Computed values

Crystal & Case & Functional & Remark & Result \\
\hline
reaction CuCl* + Al* → AlCl* + Cu* on Al-terminated θ-CuAl2(001) & - & RPBE//rev-vdW-DF2 & the saddle is only one stage's, and another may be higher; DFT didn't follow the whole path & activation energy E_a (reference: reactants adsorbed separately) 0.54 eV \\
monoclinic (P21/c) ZrO2 with Sc on 3.12% of the cation sites and Cl on 1.56% of the anion sites & stress-free, one quasi-random Zr31ScO63Cl cell & DFT (PBEsol) & - & one third of the trace of the static dielectric tensor at fixed strain 21.1; minimum principal value of the static relative permittivity tensor at fixed strain 17.2; intermediate principal static dielectric constant (strain-clamped) 22.1; greatest principal value of the static relative permittivity tensor at zero strain change 24.0 \\
a-TiO2 with a surface OH coverage of 4.1 per nm² & reaction O-H* + TiCl4 → O-TiCl3* + HCl at a full inhibitor layer of butanethiol (bound by BuSH + OH* → C4H9S* + H2O; 2.7 per nm²), 1.46 nm² cell & HSE06-D3(BJ)//r2SCAN+rVV10 & not checked against measurements; one patch of a glass that a learned potential made & reaction energy from the separated reactants to the adsorbed products -0.96 eV \\
TiN(100) (clean surface) & reaction [CH3O]* + Ru(tmm)(CO)3 → [CH3O]Ru(tmm)(CO)2* + CO (Ru(tmm)(CO)3 = tricarbonyl(trimethylenemethane)ruthenium) at a full inhibitor layer of trimethoxy(propyl)silane (bound by Si(nPr)(OMe)3 → SiC5H13O2* + CH3O*; 1.7 per nm²), less one molecule per cell,, 1.78 nm² cell, gas at 10 Pa & transition-state theory on optB88-vdW//r2SCAN+rVV10 & not checked against measurements; a spectator ligand has slipped on or left its metal; from a constrained structure, not a true saddle; with estimated vibrations & log10 of the net turnover frequency in s⁻¹ at 150 °C, neglecting competing reactions -9.0; log10 of the net turnover frequency in s⁻¹ at 250 °C, neglecting competing reactions -5.3; log10 of the net turnover frequency in s⁻¹ at 350 °C, neglecting competing reactions -4.7 \\
gas-phase reaction AsMe2(tBu) → AsMe2 + tBu & - & ωB97M-V//PBE0-D3(BJ) in PySCF & - & reaction enthalpy for bond cleavage at 298 K 243.2 kJ/mol \\
pristine Mo(110) & pentanenitrile adsorbed, 1.12 nm² cell & r2SCAN+rVV10 & - & adsorption-induced change in cell dipole moment, positive with the positive end outward 0.37 e Å; ΔWF upon adsorption -0.61 eV; shift in the adsorption energy due to zero-point vibrations -0.03 eV; harmonic entropy change of adsorption, ΔS_ads(250 °C, 1 bar) -202 J/(mol K) \\
clean p(2×2)-reconstructed Si0.5Ge0.5(100) surface with asymmetric dimers & reacted H2S (split into SH (on Si) and H (on Ge)), coverage 0.82 per nm² & r2SCAN on r2SCAN+rVV10 geometries & one random arrangement of the alloy; other products may be lower & ΔE_vac relative to the adsorbate-free surface 0.00 eV \\
B-substituted wurtzite AlN (16.7% cation-site substitution) & (0001) film at +2% biaxial strain, one quasi-random Al40B8N48 cell, lowest unconstrained path found for polarization reversal in 48 formula units & DFT (PBEsol) & not checked against measurements & energy barrier for polarization reversal 72.8 meV per formula unit \\